First-principles data

aminated monoclinic HfO₂(001) slab with 3.8 NH₂ and 3.8 OH per nm², both in bridge sites, O atom (bonded to N of the surface) of reacted O3 (split into HO2 (with H from the slab, on Hf) and H2NO (with NH2 from the slab, with no bond to the surface)), coverage 0.95 per nm² by PBEsol ΔSCF on r²SCAN+rVV10 geometries (remark: its lab check passed, but had no case like this; the surface is metastable, as it has a lower form; other products may be lower; less sure, as electrons probably drifted into a level that the hole pulls down) => core-level O 1s binding energy (from the vacuum level of the adsorbate-free surface, calibrated to one measured line) 537.18 eV, core-level O 1s binding-energy shift (relative to the substrate's own line) 2.37 eV